## NbVB [I4/mmm], (100) surface, 8.2 Å film
DFT (r2SCAN) results
D(E) averaged from about 0.2 eV below to about 0.2 eV above EF: 0.711 states/eV per atom

## YB₂C₂ [I4/mcm, tetragonal]
OFR2 results
D(E) averaged from about 0.2 eV below to about 0.2 eV above EF: 0.169 states/eV per atom

## Ta₄W₂Mo₃ [P3̄m1, trigonal], (101̄0)-oriented surface, 11.7 Å thick film
hybrid DFT (HSE06) results
D(E) averaged from about 0.2 eV below to about 0.2 eV above EF: 0.627 states/eV per atom

## SrZrPI [R3m, rhombohedral], (112̄0)-oriented surface, 4.0 Å thick film
DFT (LDA) results
D(E) averaged from about 0.2 eV below to about 0.2 eV above EF: 1.210 states/eV per atom

## Y₂SiSe [R3̄m, rhombohedral]
DFT (LDA) results
D(E) averaged from about 0.2 eV below to about 0.2 eV above EF: 0.240 states/eV per atom
⟨vF⟩: 4.569 10⁵ m/s

## AgInBi [F-43m], (110) surface, 12.0 Å film
DFT (PBEsol) results
remark: doubtful
D(E) averaged from about 0.2 eV below to about 0.2 eV above EF: 0.556 states/eV per atom

## alpha-RuI₃ [R3̄, rhombohedral], 2D sheet, 3 layers thick
optB88-vdW results
D(E) averaged from about 0.2 eV below to about 0.2 eV above EF: 1.376 states/eV per atom

## ScCu2Si [Cmcm], (001) surface, 9.5 Å film
DFT (r2SCAN) results
D(E) averaged from about 0.2 eV below to about 0.2 eV above EF: 0.250 states/eV per atom

## ordered In₀.₇₅Al₀.₂₅P [R3̄m, rhombohedral], (112̄0)-oriented surface, 7.6 Å thick film
DFT (r2SCAN) results
D(E) averaged from about 0.2 eV below to about 0.2 eV above EF: 0.375 states/eV per atom

## V3C, (100) film, about 8 Å thick, with Nb for the outermost V
GAM results
D(E) averaged from about 0.2 eV below to about 0.2 eV above EF: 0.783 states/eV per atom

## Ta₃W₂Mo₃ [Immm, orthorhombic], (100)-oriented surface, 6.4 Å thick film
hybrid DFT (HSE06) results
remark: doubtful: the cells may differ in a second way, such as a distortion that only some of them made, so their differences needn't come from the stated change
D(E) averaged from about 0.2 eV below to about 0.2 eV above EF: 0.794 states/eV per atom

## CaAuBi2 [I4/mmm], (100) surface, 7.0 Å film
DFT (PBEsol) results
remark: doubtful
D(E) averaged from about 0.2 eV below to about 0.2 eV above EF: 0.497 states/eV per atom

## Pt₅In [C2/m, monoclinic], (100)-oriented surface, 9.2 Å thick film
DFT (PBEsol) results
D(E) averaged from about 0.2 eV below to about 0.2 eV above EF: 1.128 states/eV per atom

## Au₈Ag [I4/mmm, tetragonal], (110)-oriented surface, 6.1 Å thick film
DFT (PBEsol) results
remark: doubtful
D(E) averaged from about 0.2 eV below to about 0.2 eV above EF: 0.322 states/eV per atom

## TiCo [Pnma, orthorhombic], (100)-oriented surface, 10.4 Å thick film
optB88-vdW results
D(E) averaged from about 0.2 eV below to about 0.2 eV above EF: 0.860 states/eV per atom

## Bi2Te3-type In2Te3 [R-3m], sheet, 1 layer
DFT (r2SCAN) results
D(E) averaged from about 0.2 eV below to about 0.2 eV above EF: 0.326 states/eV per atom

## Pd₈Cu₂In [C2/m, monoclinic], (100)-oriented surface, 19.8 Å thick film
DFT (r2SCAN) results
D(E) averaged from about 0.2 eV below to about 0.2 eV above EF: 0.824 states/eV per atom

## TiMoC, (110)-oriented slab, thickness ≈ 8 Å, V substituted for the outermost Ti
DFT (PBEsol) results
D(E) averaged from about 0.2 eV below to about 0.2 eV above EF: 0.783 states/eV per atom

## CaRuRhC₂ [I4̄m2, tetragonal], (100)-oriented surface, 3.7 Å thick film
r2SCAN+SOC results
D(E) averaged from about 0.2 eV below to about 0.2 eV above EF: 0.311 states/eV per atom

## CaIn₂Ge₂ [P3̄m1, trigonal], (112̄0)-oriented surface, 6.6 Å thick film
DFT (PBEsol) results
D(E) averaged from about 0.2 eV below to about 0.2 eV above EF: 0.334 states/eV per atom

## Co₈Ga [I4/mmm, tetragonal], (001)-oriented surface, 7.0 Å thick film
hybrid DFT (HSE06) results
remark: doubtful: the cells may be in different spin or electronic states, so their differences needn't come from the stated change
D(E) averaged from about 0.2 eV below to about 0.2 eV above EF: 0.172 states/eV per atom
spin polarisation in the vicinity of the Fermi level: 37.75 %
largest local spin magnetic moment μ_spin: 2.079 μB

## Nb₄VC₅ [C2/m, monoclinic], (110)-oriented surface, 11.8 Å thick film
hybrid DFT (HSE06) results
D(E) averaged from about 0.2 eV below to about 0.2 eV above EF: 0.243 states/eV per atom

## Sc3Cu [Immm], (010) surface, 4.8 Å film
DFT (r2SCAN) results
D(E) averaged from about 0.2 eV below to about 0.2 eV above EF: 2.011 states/eV per atom

## TiTa₂WN₄ [P3m1, trigonal], (112̄0)-oriented surface, 7.2 Å thick film
v2-sregTM results
D(E) averaged from about 0.2 eV below to about 0.2 eV above EF: 0.576 states/eV per atom